* C2ZnN2S2 (P21/c): DFT-LDA (remark: doubtful) hole conductivity effective mass (directional harmonic mean) 3.166 m_e
* trigonal ordered Hf0.8Ti0.2S1.2Se0.8 (#156): r2SCAN+D3(BJ)-ATM hole conductivity effective mass (directional harmonic mean) 0.225 m_e
* In2GaAlSb4 (I-4): r2SCAN meta-GGA hole conductivity effective mass (directional harmonic mean) 0.086 m_e, maximum zone-centre vibrational frequency of the computational cell 308.2 cm-1
* orthorhombic CdCuCsS2 (#67): r2SCAN meta-GGA hole conductivity effective mass (directional harmonic mean) 1.490 m_e